Calculated properties

According to r2SCANh, LuGaO3 (space group P21/c) has an ε_∞ of 3.41, a minimum optical phonon frequency at q = 0 of 55 cm⁻¹ and a highest optical phonon frequency for q → 0 including the nonanalytic term of 814 cm⁻¹.